Calculated properties

According to DFT-r2SCAN, YMgFeCo3 [#160] has an E_form of -0.06 eV atom⁻¹.
At the r²SCAN+rVV10 level, PtIn2GeS5 [P-1] shows an E_form of -0.65 eV atom⁻¹.